[rev-vdW-DF2] step CH4* → CH3* + H* on CH3-precovered CoSi(100) (Co/Si termination, 6.8 CH3 nm⁻²), lateral cell area: 1.17 nm² (remark: this method missed its lab check on clean surfaces' barriers; the layer rearranges into a higher form than its reference, and a lower one may exist): reverse activation barrier from the separately adsorbed products = 0.20 eV